First-principles data

Hf2CuZn16 (R3m); r2SCAN meta-GGA; compression modulus 115 GPa
SrVHTeO6 (P21/c); r2SCAN meta-GGA; DOS effective mass m_d* of the conduction band 8.8 m₀; effective conduction band density of states (300 K) 6.5e+20 cm^-3; gap to the next-higher conduction band 0.00 eV; valence-band hole effective mass 7.3 m₀; m*_DOS,h 13 m₀; effective DOS N_v (T = 300 K) 1.2e+21 cm^-3
CaSc₅In₆ (Immm); r2SCAN meta-GGA; zz component of the Ca electric-field-gradient tensor in its principal axis system -0.42 ×10²¹ V/m²; asymmetry parameter of the electric field gradient at Ca 0.80; magnitude of C_Q(Ca) 0.417 MHz; highest nuclear quadrupole resonance frequency of calcium 0.083 MHz
BaMgAu₂Al (I-4m2); r2SCAN meta-GGA; Drude plasma energy ħΩ_p 4.65 eV; v_F,rms 6.48 ×10⁵ m/s; bulk resistivity × electron mean free path 15.6 ×10⁻¹⁶ Ω m²; min. plasma freq. 3.24 eV; largest principal plasma frequency 5.21 eV; product of bulk resistivity and mean free path (ρ_0λ) along the optimal axis 12.4 ×10⁻¹⁶ Ω m²